Within PET-OMat-S (machine-learned potential), elpasolite Cs2LiLaCl6 (Fm-3m) (at 1 GPa) is found to have an average volume per atom of 30.4 A^3/atom. Within RPBE, a 2D sheet of Cd$_{2}$SeTe is found to have an ionisation energy of 4.73 eV. ZrTiSi2 (Pmn21) was studied in GGA-PBE, where its a equals 3.729 Å, its lattice constant b equals 6.768 Å, its lattice constant c equals 5.184 Å, its density equals 4.956 g/cm³, its mean nearest-neighbor separation equals 2.545 Å and its d$_{min}$(Zr–first shell) equals 2.705 Å. Sb$_{2}$Se$_{3}$ (P6$_{1}$, no. 169) was studied in HSE06@PBE, where its calculated minimum direct band gap equals 1.477 eV. As measured, Sb2Se3 (Pnma) has a smallest direct gap of 1.22 eV.